First-principles data

When a parallel bilayer of CdI2-type ZnCl2 on PtS2 with its upper layer shifted 1/6 of the cell's long diagonal from AbC CaB stacking (AbC AbC at 1/3, sites lettered bottom first, anions capitalized, common strained lattice) is calculated with r²SCAN+rVV10 (remark: not checked against measurements), the energy relative to AbC AbC stacking is 36.72 meV per unit cell, the interlayer spacing between the facing atomic planes is 3.457 Å and the electrostatic potential step (vacuum above minus below) is 97.8 mV.
When a bilayer of BiTeI (Te-Bi-I from the bottom) in AbC CaB stacking (atomic planes listed from the bottom, A/B/C for anions and a/b/c for cations) is calculated with HSE06-D3(BJ) on r²SCAN+rVV10 geometries (remark: not checked against measurements; sensitive to the layer spacing, which this method didn't relax), the energy relative to AbC AbC stacking is 155.63 meV per unit cell.